crystal & system & functional & remark & ¹⁴N isotropic hyperfine coupling constant [MHz] & nitrogen-14 anisotropic hyperfine parameter (A∥ − a)/2 [MHz] & quadrupolar coupling constant C$_Q$ for nitrogen-14 [MHz] & electric field gradient asymmetry parameter & integrated spin magnetization in the atom's Voronoi volume [electrons] & s-projected spin magnetization within the atom's PAW sphere [electrons] \\
\hline
β-Si$_3$N$_4$ & Ge–O defect pair (Ge$_\text{Si}$–O$_\text{N}$), charge 0, spin 1/2, on the N site with 3 Si at a mean 1.73 Å, about Cs symmetry, nucleus: N with 3 Si at 1.75 to 1.76 Å, 2.55 Å from the atom with the most spin & HSE06 & this charge is never the stable one & 6.84 & 3.47 & -1.94 & 0.26 & 0.068 & 0.003 \\